Calculated properties

Compound & Symmetry & System & Theory & Remark & Result \\
\hline
TiRu₆Si₅(010) slab & Cmmm, orthorhombic & 12.4 Å thick film & r2SCAN & doubtful & average DOS within approximately ±0.2 eV of the Fermi level 0.276 states/eV per atom \\
Sc2Ni4GaGe3 & P-4m2 & Zn substituting for Ge (4-fold site), 1 in 12 & r2SCAN & - & ΔE_sub 0.60 eV \\